bare a-InGaZnO4 surface, surface Ga atom (bonded to 4 O, and to S of the adsorbate; 1.7 Å below the adsorbate-free surface's top heavy atom) beside intact adsorbed H2S, areal coverage of 0.86 per square nanometer by HSE06 ΔSCF on r2SCAN+rVV10 geometries (remark: its lab check passed, but had no case like this; one small patch, and a learned potential made the glass; its calibration, in a metal, may not carry over; at best metastable, as a reacted form is lower) => gallium 2p3/2 ionisation energy referred to the adsorbate-free surface's vacuum level after calibration against a single measured line 1122.99 eV